First-principles data

Cd2HgZnS4 (space group Amm2, no. 38)
functional: RPBE
remark: doubtful: it includes the strain energy of another functional's geometry
ΔH_mix relative to Cd3ZnS4 (Amm2) and Hg3ZnS4 (Amm2): 1.540 meV per atom